{"formula": "orthorhombic lanthanum gold oxide LaAuO₃(100)", "sg": "Pbcm", "case": "LaO₂ termination above O", "xc": "r2SCAN", "calculated band gap at the surface [eV]": 1.75}
{"formula": "rhombohedral tin selenide SnSe₂(01-18)", "sg": "R-3m", "case": "Se (out of SnSe₂) termination above SnSe (out of SnSe₂) and SnSe₂", "xc": "r2SCAN+rVV10", "calculated band gap at the surface [eV]": 0.55}
{"formula": "tetragonal zinc tin phosphide ZnSnP₂(100)", "sg": "P-4m2", "case": "half a plane of SnP termination above ZnP", "xc": "r2SCAN", "calculated band gap at the surface [eV]": 0.86}
{"formula": "tetragonal barium strontium indium oxide Ba₂SrIn₂O₆(101)", "sg": "I4/mmm", "case": "InO termination above O", "xc": "r2SCAN", "calculated band gap at the surface [eV]": 1.35}
{"formula": "monoclinic C₈H₆Br₂Cl₂CuN₄(100)", "sg": "P2₁/c", "case": "Br termination above Cl", "xc": "r2SCAN+rVV10", "calculated band gap at the surface [eV]": 0.95}